Calculated properties

1. BaZrNb₂O₈ (space group P-3m1): r²SCAN volume per atom 18.2 Å³ per atom
2. BaBi₄Cu₃O₁₂ (space group Im-3): r²SCAN+U Ba 5p PDOS per atom integrated over occupied states 5.9, centroid of the occupied Ba 5p PDOS (E_F = 0) -12.06 eV, Bi 6s PDOS per atom integrated over occupied states 1.4, centroid of the occupied Bi 6s PDOS (E_F = 0) -9.17 eV, Bi 6p PDOS per atom integrated over occupied states 1.2, centroid of the occupied Bi 6p PDOS (E_F = 0) -5.02 eV
3. GaCr₄Te₈ (space group F-43m): r²SCAN+rVV10 centroid of the occupied Te 5s PDOS (E_F = 0) -11.12 eV, Te 5p PDOS per atom integrated over occupied states 4.4, centroid of the occupied Te 5p PDOS (E_F = 0) -2.68 eV
4. AgW₂O₂F₉ (space group P2/c): r²SCAN+rVV10 shifted to the HSE06 gap RI (long-wavelength limit) 1.71, high-frequency dielectric constant ε_∞ 2.93, n(589 nm) 1.74, birefringence in the long-wavelength limit 0.110, birefringence value (Δn) at λ = 589 nm 0.115, Abbe number (ν_d) 44
5. ordered Mg₀.₂Zn₀.₈Cu (space group P4/mmm): r²SCAN single-crystal elastic constant C11 131 GPa, single-crystal elastic constant C12 111 GPa, single-crystal elastic constant C13 108 GPa, single-crystal elastic constant C33 134 GPa, single-crystal elastic constant C44 90.3 GPa, single-crystal elastic constant C66 93.5 GPa
6. Y5AuGa4 (space group P4/mmm): r²SCAN shear elastic modulus 35.0 GPa, Young's modulus 90.6 GPa, ν 0.30, density 6.70 g/cm³, bulk modulus 73.8 GPa, universal anisotropic index 0.90
7. GaCrF5 (space group C2/c): r²SCAN+U main component V_zz of the EFG tensor at Ga 2.46 ×10²¹ V/m², Ga quadrupolar asymmetry parameter η_Q 0.63, unsigned quadrupole coupling constant (QCC) of Ga 10.2 MHz, maximum gallium nuclear quadrupole resonance (NQR) frequency 5.42 MHz, main component V_zz of the EFG tensor at Cr 6.67 ×10²¹ V/m², Cr quadrupolar asymmetry parameter η_Q 0.41
8. Na₂V₃O₅(PO₄)₂ (space group Pccn): r²SCAN+U main component V_zz of the EFG tensor at Na 0.80 ×10²¹ V/m², Na quadrupolar asymmetry parameter η_Q 0.72, unsigned quadrupole coupling constant (QCC) of Na 2.01 MHz, maximum sodium nuclear quadrupole resonance (NQR) frequency 1.09 MHz, main component V_zz of the EFG tensor at P 0.79 ×10²¹ V/m², P quadrupolar asymmetry parameter η_Q 0.71
9. BaLa2VO5 (space group Immm): r²SCAN+U E_form -3.22 eV per atom
10. Mg(OH)F (space group Pnma): r²SCAN O 2p PDOS per atom integrated over occupied states 5.3, barycentre of the filled part of the O 2p band referenced to the valence band edge E_v -2.14 eV, H 1s PDOS per atom integrated over occupied states 0.3, barycentre of the filled part of the H 1s band referenced to the valence band edge E_v -5.16 eV, F 2p PDOS per atom integrated over occupied states 5.8, barycentre of the filled part of the F 2p band referenced to the valence band edge E_v -3.55 eV
11. CuZnMnSnSe₄ (space group I-4): r²SCAN+rVV10 density of states effective mass for electrons 2.4 mₑ, effective DOS N_c (T = 300 K) 9.4e+19 per cm³, ΔE to next CB (same spin) 1.05 eV, effective mass (holes) 0.58 mₑ, DOS effective mass m*_DOS (holes) 1.3 mₑ, valence band effective density of states N_v at room temperature 3.6e+19 per cm³
12. TiSnBi (space group Fddd): r²SCAN bare plasma frequency ω_pl 3.35 eV, root mean square (RMS) electron velocity on the Fermi surface 4.35 ×10⁵ m/s, ρλ 20.5 ×10⁻¹⁶ Ω m², lowest plasma frequency ω_p 2.65 eV, ω_p,max 3.69 eV, electrical resistivity times electron mean free path (ρ·λ) for transport along the best axis 17.7 ×10⁻¹⁶ Ω m²
13. TiRhPt₂ (space group P4/mmm): r²SCAN reflectivity at 450 nm 72 %, reflectivity at 550 nm 63 %, reflectivity at 633 nm 64 %, reflectivity at 650 nm 64 %
14. Mg2Mn3O8 (space group C2/m): r²SCAN+U Mn 3d PDOS per atom integrated over occupied states 4.8, barycentre of the filled part of the Mn 3d band referenced to the valence band edge E_v -3.75 eV, O 2p PDOS per atom integrated over occupied states 5.1, barycentre of the filled part of the O 2p band referenced to the valence band edge E_v -2.71 eV
15. RhSbSe (space group Pmn21): r²SCAN CIELAB lightness 76, CIELAB a* (+ red, − green) 0.00, b* value -2, CIELAB chroma C* 2
16. Nb₅Ni₄P₄ (space group I4/m): r²SCAN imaginary dielectric function ε_2 (interband only) at 0.5 eV 59, imaginary dielectric function ε_2 (interband only) at 0.75 eV 51, imaginary dielectric function ε_2 (interband only) at 1 eV 42, imaginary dielectric function ε_2 (interband only) at 1.25 eV 33, imaginary dielectric function ε_2 (interband only) at 1.5 eV 30, imaginary dielectric function ε_2 (interband only) at 2 eV 22
17. ordered W₀.₂₅Mo₀.₇₅S₂ (space group P-6m2): r²SCAN + spin-orbit coupling valence-band spin splitting 0.00 meV, spin splitting of the conduction band 12 meV
18. CaIrSiN (space group P4/nmm): r²SCAN mean interband ε″ (800–2500 nm) 12
19. FeCrSe4 (space group C2/m): r²SCAN+rVV10 N_3d(E_F) of Fe in states/(eV·Fe atom) 0.61, N_3d(E_F) of Cr in states/(eV·Cr atom) 0.17, N_4p(E_F) of Se in states/(eV·Se atom) 0.31
20. FeWO3F2 (space group Cmcm): r²SCAN+U Fe-site μ_spin magnitude (incl. SOC) 3.40 μ_B
21. K₂NaBP₂ (space group C2/m): r²SCAN+rVV10 single-crystal elastic constant C46 -1.1 GPa
22. Cs₃CrCl₇ (space group P2₁/c): HSE theoretical minimum direct band gap 0.84 eV
23. Nd₃O₃(PO₄) (space group C2/m): r²SCAN mean Nd Bader volume 17.4 Å³, mean P Bader volume 2.8 Å³, mean O Bader volume 15.4 Å³
24. UNi4P2 (space group P42/mnm): r²SCAN (remark: metallic, and in good metals electrons carry most of the heat) Pugh's ratio B/G 2.58, longitudinal sound velocity 5.37 km s⁻¹, shear wave velocity 2.71 km s⁻¹, average acoustic velocity 3.04 km s⁻¹, characteristic Debye temperature Θ 387 K, theoretical minimum κ_L 1.1 W/(m·K)
25. Ba₂Pt₆ZnSi (space group R-3m): r²SCAN reflectivity at 450 nm 55 %, reflectivity at 550 nm 50 %, reflectivity at 633 nm 52 %, reflectivity at 650 nm 52 %
26. Sr₂Pb₃ (space group P4/mbm): r²SCAN optical absorption per unit volume of a small spherical particle in water between 400 and 700 nm 17 μm²/μm³, optical absorption per unit volume of a small spherical particle in water between 700 and 1350 nm 6.6 μm²/μm³
27. Sr₂Rh₃Zn (space group R-3m): r²SCAN CIELAB lightness 81, CIELAB a* (+ red, − green) -2, b* value 5, CIELAB chroma C* 5
28. Cs5AgI4 (space group I4/mmm): r²SCAN+rVV10 volume per atom 55.8 Å³ per atom
29. Zr₃Ni₈Cu (space group R3m): r²SCAN shear elastic modulus 82.9 GPa, Young's modulus 217 GPa, ν 0.31, density 8.54 g/cm³, bulk modulus 185 GPa, universal anisotropic index 0.14
30. SrZrCu₄Al₂ (space group P-6m2): r²SCAN main component V_zz of the EFG tensor at Sr -2.61 ×10²¹ V/m², Sr quadrupolar asymmetry parameter η_Q 0.00, unsigned quadrupole coupling constant (QCC) of Sr 19.2 MHz, maximum strontium nuclear quadrupole resonance (NQR) frequency 3.21 MHz, main component V_zz of the EFG tensor at Zr -2.94 ×10²¹ V/m², Zr quadrupolar asymmetry parameter η_Q 0.00
31. Y₂(CN₂)NBr (space group Cmmm): r²SCAN electron effective mass along [010] 0.53 mₑ, electron effective mass along the c axis 0.77 mₑ, effective mass of electrons along the crystallographic a axis 1.1 mₑ
32. C₁₂H₂₂Er₂O₂₃ (space group P1): HSE (remark: 4f levels left out) theoretical electronic band gap 6.41 eV